First-principles data

Q: What does r2SCAN meta-GGA give for Ca2AgSi2 (C2/m)?
A: The calculated band gap is 0.00 eV.

Task: estimate the HSE06 hybrid DFT result for AgCuMgSiTe4 (#7).
Answer: calculated least direct gap 1.87 eV

Q: What does evGW0 give for Ag2Hg2SiSe3S2 (#5)?
A: The calculated band gap is 1.34 eV.

Task: estimate the r2SCAN meta-GGA result for a neutral calcium monovacancy in Ca-Rh-In compound Ca2Rh2In (#71).
Answer: change of the net moment by a vacancy 0.00 μB

Task: estimate the r2SCAN meta-GGA result for WC-type ZrSe (spin-paired calculation).
Answer: volume 20.1 Å³ per atom

Q: What does r2SCAN meta-GGA give for the calcium molybdenum carbide Ca11MoC24 (#6) (remark: the magnetic order is undecided)?
A: The largest atomic moment is 0.97 μB, the magnetisation is 0.04 T, the size of the spin polarisation at Fermi level is 100 % and the lead of parallel spins over the best other order is 0.0 meV per magnetic atom.

Task: estimate the DD-r²SCANH with spin-orbit coupling result for α-molybdenum ditelluride.
Answer: excess of the least direct gap over the band gap by DD-r2SCANH 0.22 eV

Task: estimate the HSEsol result for the barium gold indium phosphide Ba24AuIn15P32 (#1).
Answer: net magnetic moment 0.00 μB per atom

Q: What does r²SCAN+U give for a (1 1 0) slab of tungsten dioxide (#14) (on: cation)?
A: The adsorption energy of H2O on a metal or metalloid ion is -1.57 eV, the adsorption energy of NH3 on a metal or metalloid ion is -1.87 eV and the adsorption energy of H2O on a metal or metalloid ion less that of NH3 is 0.30 eV.

Q: What does r2SCAN meta-GGA give for CaMn2Ga2C (P4/mmm)?
A: The formation energy is -0.27 eV per atom.

Q: What does r²SCAN+rVV10 give for Ba3Ge4Te (#62)?
A: The shear modulus is 14 GPa and the Young's modulus is 36 GPa.

Task: estimate the r2SCAN meta-GGA result for MnFeCo2 (P4/mmm).
Answer: largest atomic moment 3.12 μB, magnetisation 2.30 T, size of the spin polarisation at Fermi level 46 % and lead of parallel spins over the best other order 191 meV per magnetic atom

Task: estimate the DD-RSH-CAM with spin-orbit coupling result for Zn2SnSiP4 (#82).
Answer: calculated band gap 2.01 eV

Q: What does r2SCAN meta-GGA give for indium arsenate (#63)?
A: The shear modulus is 45 GPa and the Young's modulus is 115 GPa.

Q: What does r2SCAN meta-GGA give for YBi(BO3)2 (Pmn21)?
A: The volume is 11.2 Å³ per atom.

Q: What does r²SCAN+rVV10 give for a (1 1 0) slab of Cu2BeSiTe4 (#82) (remark: may be polar)?
A: The surface energy is 0.59 J/m².